Simulation summary

ordered LiI0.5Cl0.5 in #123 by GGA-PBEsol (remark: doubtful: the cell and its end members may not have kept one structure) → alloy formation enthalpy from the Fm-3m parent compounds LiCl and LiI 79.15 meV atom⁻¹